HSE06 on r²SCAN geometries gives an O atom (bonded to 4 In; 3.13 Å from the defect) at an O vacancy holding one H (charge -1; as H on metal; the missing O was bonded to 4 In; nearest metals In at 2.2 Å, In at 2.2 Å, In at 2.2 Å, In at 2.3 Å and In at 3.6 Å) in amorphous oxide with a metal composition of In:Ga:Zn = 10:1:1 (remark: such values missed their lab check; a learned potential made the glass; it may ionize in a larger cell; metals trap two of the electrons, and in HSE06 such forms are almost never as stable as charge +1; the sign means little, as η is near 1) a ¹⁷O QCC (C_Q) of 1.72 MHz. ωB97M-V/SMD//B3LYP-D4 gives the aqueous cleavage of the Si-Si bond of Si(OH)2-Si on an edge of a ten-atom cage cut from silicon and capped with H, as on a (100) face (a cluster model of silicon) by water (3 further explicit waters, in pure water, direct path with no adduct) (remark: this method missed its lab check; the change with temperature is unreliable) an activation free energy at 80 °C (largest rise from the reactants or any earlier minimum) of 75.6 kJ mol⁻¹, a log₁₀(k_TST/s⁻¹) per bond (pure H₂O, 80 °C) of 1.7, an activation free energy at 160 °C (largest rise from the reactants or any earlier minimum) of 89.7 kJ mol⁻¹ and a log₁₀(k_TST/s⁻¹) per bond (pure H₂O, 160 °C) of 2.1. r²SCAN+rVV10//PBE0-D3(BJ) gives the gas-phase reaction Sc(Me-amd)3 → Sc(Me-amd)2(CH3) + CH3NCNCH3 (Me-amd: N,N'-dimethylacetamidinate) (remark: not checked against measurements) a ΔrH(298 K) of 270.0 kJ mol⁻¹. PBEsol + SOC + Landauer transport gives the bcc W(110) / Pd3Si-terminated Fe2P-type Pd2Si(0001) junction (written bottom/top, 21:4 surface unit cells matched, mismatch strain up to 1.9%, each crystal twisted by 14° from the previous one (close-packed rows)) (remark: the same calculation in r2SCAN missed its lab check on sharp joins of pure metals; an idealized interface; may not be converged) a RA product of 3.32 fΩ m², a mean probability of electron backscattering into the lower W for incidence from that side of 74.0 %, a mean backscattering probability for electrons from the upper Pd2Si of 58.2 % and an area-normalised Landauer conductance, G/A of 0.1990 ×10¹⁵ S/m².